According to one-shot HSE06 on r2SCAN+rVV10 orbitals and geometries, an isolated slab with 6 metal-atom layers built from bulk ferroelectric Pca21 ZrO₂ in the (001) orientation (polar axis c, at -3% biaxial strain, bare, faces named by its polarization as cut) (remark: not checked against measurements; the film left that phase as it relaxed, and what it became depends on the search) has a (E_slab − N·E_bulk)/(2A), with E_bulk at the same strain as the slab of 1.202 J m-2 and a total energy minus that of the strain-free bulk P21/c structure of 461.2 meV per cation. At the one-shot HSE06 on r2SCAN+rVV10 orbitals and geometries level, a substrate-free HfO₂ film 3 cation layers thick, cut parallel to the (011) plane of the antipolar Pbca crystal (indexed on a 10.0 × 5.2 × 5.0 Å cell, bare) (remark: not checked against measurements; the film left that phase as it relaxed, and what it became depends on the search) shows a surface excess energy per unit area relative to the parent crystal, averaged over both sides of 1.249 J m-2 and an energy difference E − Em (m: bulk monoclinic P21/c phase) of 997.3 meV per cation. According to HSE06 on r2SCAN+rVV10 geometries, an isolated slab with 8 metal-atom layers built from bulk ferroelectric Pca21 Hf₀.₅Zr₀.₅O₂ in the (101) orientation (polar axis c, Hf and Zr in alternate planes, at +3% biaxial strain, bare) (remark: not checked against measurements; includes the effect of the field from its faces' net charge; it may have no barrier to the lower form; only metastable) has a (E_slab − N·E_bulk)/(2A), with E_bulk at the same strain as the slab of 1.585 J m-2 and a total energy minus that of the strain-free bulk P21/c structure of 610.2 meV per cation.